DFT results

Formula	Space group	Case	Theory	Remark	Result	experiment
MgZn2O3	I-4m2	-1% (100) biaxial strain	DFT-PBEsol	-	c 13.39 Å; mass per unit volume 4.795 g/cm^3; ⟨dNN⟩ 1.965 Å; shortest Zn nearest-neighbour distance 1.970 Å; distance from zinc to the furthest atom in its first coordination sphere 1.974 Å; lattice strain perpendicular to the (100) planes 0.955 %	-
hcp Zn	-	+4.5% (11-20) biaxial strain	DFT-PBEsol	doubtful	c 5.117 Å; distance from zinc to the furthest atom in its first coordination sphere 3.038 Å; lattice strain perpendicular to the (11-20) planes -1.412 %	unstrained Zn (hexagonal, P63/mmc): a = 2.66, c = 4.94 Å
ordered Ge0.5Si0.5C	P-4m2	-1% (100) biaxial strain	DFT-PBEsol	-	c 4.408 Å; mass per unit volume 4.751 g/cm^3; ⟨dNN⟩ 1.901 Å; shortest Ge nearest-neighbour distance 1.951 Å; distance from germanium to the furthest atom in its first coordination sphere 1.960 Å; lattice strain perpendicular to the (100) planes 0.353 %	-